Computed values

cubic La<sub>3</sub>ZnO (space group No. 221), (1 1 1)-oriented surface / r²SCAN+rVV10 / work function: 3.20 eV
orthorhombic Fe<sub>5</sub>Ir<sub>3</sub> (space group No. 65), (1 1 1)-oriented surface / r²SCAN+rVV10 / work function: 4.61 eV
Fe3Co (space group P4/mmm), (111) surface / r²SCAN / work function: 4.92 eV
orthorhombic TaAl (space group No. 65), (1 0 0)-oriented surface / r²SCAN / work function: 4.17 eV
Cr3Si-type Mo<sub>3</sub>Os, (2 1 1)-oriented surface / r²SCAN / work function: 4.41 eV
orthorhombic TaMo<sub>7</sub> (space group No. 71), (1 1 2)-oriented surface / r²SCAN / work function: 4.31 eV
Nb2Co (space group I4/mcm), (312) surface, no spin / r²SCAN / work function: 4.19 eV
orthorhombic Co<sub>9</sub>Ge<sub>4</sub>H<sub>2</sub> (space group No. 42), (0 1 0)-oriented surface / r²SCAN / work function: 4.61 eV
tetragonal La<sub>2</sub>Pt<sub>4</sub>ZnSi<sub>3</sub> (space group No. 115), (1 1 2)-oriented surface / r²SCAN / work function: 3.74 eV
La2Pd4Cu3 (space group Cmce), (130) surface / r²SCAN / work function: 3.40 eV
hexagonal YNi<sub>3</sub>Si<sub>2</sub> (space group No. 191), (21-31)-oriented surface / r²SCAN / work function: 4.12 eV
orthorhombic Y<sub>2</sub>Ga (space group No. 62), (0 1 1)-oriented surface / r²SCAN+rVV10 / work function: 3.21 eV
monoclinic Au<sub>2</sub>TeS<sub>2</sub> (space group No. 12), (1 0 -1)-oriented surface / r²SCAN+rVV10 / work function: 4.99 eV
monoclinic Tl<sub>2</sub>Ag<sub>2</sub>GeTe<sub>4</sub> (space group No. 13), (1 0 0)-oriented surface / r²SCAN+rVV10 / work function: 4.27 eV
tetragonal Ta<sub>8</sub>Ru (space group No. 139), (2 1 1)-oriented surface / r²SCAN+rVV10 / work function: 4.30 eV
B20 CoSi (space group P213), (201) surface, no spin / r²SCAN / work function: 4.88 eV [measured: CoSi (P213): work function 4.87 eV (polycrystal)]